Computed values

When Ga6P5As in C2 is calculated with r²SCAN (remark: doubtful), the electron band mass is 0.41 mₑ.
We ran HSEsol on Ra2TeH2 in I4/mmm and found that its electron band mass is 0.35 mₑ.
When a nanosheet of PbAt2 in R-3m (N = 2 layers) is calculated with HSE06, the electron band mass is 0.19 mₑ.
When beta-As2Te3 is calculated with HISS+SOC, the electron band mass is 0.08 mₑ. In experiments on As2Te3 (C2/m), the electron mass is 0.36 m_e (300 K).
When ordered Ga0.5Al0.375In0.125As0.75Sb0.25 in Cm is calculated with N12 (remark: doubtful: the gap is so narrow that the bands may be inverted), the electron band mass is 0.03 mₑ.
We ran rVV10 on a nanosheet of RhTeBr in P2_1/m (N = 4 layers) (remark: doubtful: the gap is so narrow that the bands may be inverted) and found that its electron band mass is 0.29 mₑ.
When CsRb2Ag3As2 in R-3m is calculated with r²SCAN, the electron band mass is 0.32 mₑ.
We ran rVV10 on SiSbTe3 in R-3 (remark: doubtful: the gap is so narrow that the bands may be inverted) and found that its electron band mass is 0.09 mₑ.
When SnSe5 in C2/m is calculated with LDA (remark: doubtful: the gap is so narrow that the bands may be inverted), the electron band mass is 0.29 mₑ.
When Ba2Bi2O2Te3 in C2/m is calculated with r²SCAN (remark: doubtful), the electron band mass is 0.28 mₑ.
When HfSn2S3Se3 in R3 is calculated with HSEsol, the electron band mass is 0.46 mₑ.
When a nanosheet of SbSeCl in C2/m (N = 2 layers) is calculated with HISS, the electron band mass is 0.27 mₑ.
We ran HISS on a nanosheet of ordered InTe0.25Se0.375S0.375 in Cm (N = 2 layers) and found that its electron band mass is 0.20 mₑ.
When SrYAuSe3 in P2_1/m is calculated with LDA, the electron band mass is 0.19 mₑ.
When a sheet of In2TeS in R3m (1 layer) is calculated with rVV10, the electron band mass is 0.19 mₑ.
When Zn4SSe2Te in Amm2 is calculated with PBEsol, the electron band mass is 0.10 mₑ.
We ran r2SCAN+D3(BJ) on Hf3S5Se in Cm (remark: doubtful) and found that its electron band mass is 0.60 mₑ.
We ran r²SCAN on Mg4ZnCdO6 in C2 and found that its electron band mass is 0.30 mₑ.
We ran LDA on a nanosheet of CaCdI4 in C2/m (N = 2 layers) (remark: doubtful) and found that its electron band mass is 0.34 mₑ.
We ran rev-vdW-DF2 on Sn3PtS8 in P2/m (remark: doubtful) and found that its electron band mass is 0.55 mₑ.
When UO2F2 in R-3m is calculated with HSE06+D3(BJ) (remark: doubtful), the electron band mass is 7.52 mₑ.
We ran r2SCAN+D3(BJ) on a nanosheet of RhTeCl in C2/m (1L nanosheet) and found that its electron band mass is 0.44 mₑ.
When Sr2SnI6 in C2/m is calculated with r2SCAN+rVV10, the electron band mass is 0.67 mₑ.
We ran PBEsol on Y4Zr3O12 in P-1 and found that its electron band mass is 1.59 mₑ.
When KCaBrI2 in P21/m is calculated with HISS+SOC, the electron band mass is 0.65 mₑ.
We ran HSE06 on ordered Mg0.25Hg0.25Zn0.5Te in P3m1 and found that its electron band mass is 0.10 mₑ.
We ran LDA on ScAgZrS4 in Imma and found that its electron band mass is 0.23 mₑ.
When K2SBr3Cl3 in Fmm2 is calculated with PBEsol+D3(BJ), the electron band mass is 0.31 mₑ.
When ordered Cs0.5K0.5MgSb0.75As0.25 in I4mm is calculated with r²SCAN, the electron band mass is 0.19 mₑ.
We ran HISS on a sheet of Ga2Se3 in C2/m (1 layer) and found that its electron band mass is 0.20 mₑ.
When a nanosheet of AsNbO4 in P-1 (1L nanosheet) is calculated with r2SCAN+D3(BJ), the electron band mass is 1.93 mₑ.
We ran HSE06 on YInN2 in Pmmm and found that its electron band mass is 0.19 mₑ.